Computed values

Calculations on an F atom (bonded to Si, and to Al of the surface; F-Si 1.73 Å, F-surface Al 1.98 Å) of intact adsorbed SiF4 on amorphous Al$_2$O$_3$ bearing 7.2 fluorine atoms per square nanometer (at a coverage of 0.90/nm²) with PBEsol ΔSCF on r²SCAN+rVV10 geometries (remark: not checked against measurements; one small patch, and a learned potential made the glass; the surface is metastable, as it has a lower form; at best metastable, as a reacted form is lower; a bond of the surface opens) yield a chemical shift ΔE$_b$ of the fluorine 1s binding energy relative to fluorine bonded to silicon in SiF$_4$ vapour of -1.25 eV.
Calculations on F on O's site next to a vacancy of Zn in wurtzite ZnO [P63mc] (charge -1, atom: F with 3 Zn at 2.04 to 2.05 Å, part of the defect) with HSE06 ΔSCF on r²SCAN geometries (remark: such values missed their lab check, which had only other elements) yield a F 1s BE shift referenced to the fluorine-on-oxygen defect with charge +1 of -1.09 eV.
Calculations on an F atom (in F2S; bonded to S; one of 2 alike) of reacted SF6 (split into F2S (on Ta) and 4 × F (on Ta)) on clean (100) facet of the cubic polymorph of TaN (distorted structure) (at a coverage of 0.65/nm²) with RPBE ΔSCF on r²SCAN+rVV10 geometries (remark: not checked against measurements; the thin slab distorts; the surface is metastable, as it has a lower form; the slab is probably too thin, so it may be 0.4 eV off; other products may be lower) yield a F 1s BE shift (after adding the work function of the surface without adsorbates, reference: F attached to S in SF$_6$ vapor) of -5.44 eV.
With PBEsol ΔSCF on r²SCAN+rVV10 geometries, we obtain for an F atom (in C5HF6O2; bonded to C, and to Hf of the surface) of reacted hexafluoroacetylacetone (enol) (split into C5HF6O2 (on Hf) and H (on O)) on bare, unpassivated ($\bar{1}$11) surface of the monoclinic polymorph of HfO$_2$ (at a coverage of 0.76/nm²) (remark: not checked against measurements; other products may be lower) a F 1s CLS w.r.t. the C-bound F site of gas-phase H(hfac) (heavy-neighbour distance 1.34 Å) of -0.84 eV.